Computed values

1. CsV3F9 [P6/mmm]: r²SCAN+U spectral reflectance R(λ) at 450 nm 4 %, spectral reflectance R(λ) at 550 nm 4 %, spectral reflectance R(λ) at 633 nm 3 %, spectral reflectance R(λ) at 650 nm 3 %